Computed values

With r2SCAN, we obtain for Sc₂₀Si₁₂C in P2/m a Sc 3d PDOS per atom integrated over occupied states of 1.8, a DOS-weighted average of E − EF over occupied Sc 3d states of -1.79 eV, a Si 3p PDOS per atom integrated over occupied states of 3.4, a DOS-weighted average of E − EF over occupied Si 3p states of -2.36 eV, a C 2p PDOS per atom integrated over occupied states of 3.4 and a DOS-weighted average of E − EF over occupied C 2p states of -2.45 eV. Calculations on Ti₄N₅ in I4/m with r2SCAN yield a L* value of 69, a CIELAB a* (+ red, − green) of -2, a yellowness (b*) of 6 and a chroma (C*ab) of 6. Calculations on Ba₃MgIrO₆ in R-3c with r2SCAN shifted to the HSE06 gap yield an optical absorption edge at 10 μm⁻¹ (direct transitions only) of 1.68 eV and an ideal PCE at 0.5 μm absorber thickness (direct transitions only) of 18.0 %. Calculations on TiTaN in Pnma with r2SCAN yield a Ti 3d PDOS per atom integrated over occupied states of 2.6, a DOS-weighted average of E − EF over occupied Ti 3d states of -2.84 eV, a Ta 5d PDOS per atom integrated over occupied states of 3.8, a DOS-weighted average of E − EF over occupied Ta 5d states of -2.34 eV, a N 2p PDOS per atom integrated over occupied states of 4.1 and a DOS-weighted average of E − EF over occupied N 2p states of -5.84 eV. Calculations on Ca₄YAu₅ in P4/mmm with r2SCAN yield a wavelength of the reflectance dip of 520 nm and a reflectance R(λ_dip) of 31 %. With r2SCAN+SOC, we obtain for Y(HSO₄)₃·H₂O in P-1 a hole-band spin splitting of 0.00 meV, a valence-band spin-splitting strength αv of 0.00 eV Å, a spin splitting of the conduction band of 0.00 meV and a conduction-band spin-splitting coefficient α of 0.00 eV Å. With r2SCAN, we obtain for Rb₂K₂OsO₄ in C2/m a mh* (18° from a*) of 34 mₑ and a mh* along b of 42 mₑ. With r2SCAN, we obtain for Fe₆CoIr in P4/mmm an average interband ε₂ between 800 and 2500 nm of 39. Calculations on CuAl₃ in Pnma with r2SCAN yield a mean atomic volume of 15.2 Å³ per atom. Calculations on C₁₄H₂₆MnO₂₀S₂ in P-1 with r2SCAN+U+rVV10 shifted to the HSE06 gap yield a principal refractive index at 589 nm (23° from b) of 1.52, an index of refraction at 589 nm along a principal axis tilted 11° from a of 1.74 and a n (λ = 589 nm, E at 14° to c) of 1.80. Calculations on CuRhF₅ in C2/c with r2SCAN+rVV10 yield an energy above hull (E_hull) of 135 meV per atom, a cohesive energy Ec of 3.76 eV/atom and a ρ of 4.99 g/cm^3. With r2SCAN, we obtain for half-Heusler YAuSn in F-43m an average net Bader charge per Y atom of 1.76 e, an average net Bader charge per Au atom of -1.56 e and an average net Bader charge per Sn atom of -0.20 e.